DFT results

formula & system & theory & remark & Ga 1s BE shift (initial state only) vs. mean Ga BE of the defect-free film [eV] & initial-state Ga 1s core-level binding energy shift relative to the same atom in the defect-free structure [eV] \\
\hline
amorphous InGaZnO4 of low density (5.24 g/cm³) & Ga atom (neighbours O at 1.88, 1.90 and 1.92 Å; H at 1.58 Å; nearest metal In at 3.05 Å; 1.58 Å from the defect) at an O vacancy holding one H (charge +1; as H on metal; the missing O was bonded to 2 Ga and 1 Zn; nearest metals Ga at 1.8 Å, Ga at 2.1 Å, Zn at 2.7 Å, In at 3.6 Å and In at 3.9 Å) & r²SCAN & not checked against measurements; a learned potential made the glass; without the cell's charged background, about 0.2 eV higher per unit of positive charge; with the core hole its sign may differ & 0.81 & 0.35 \\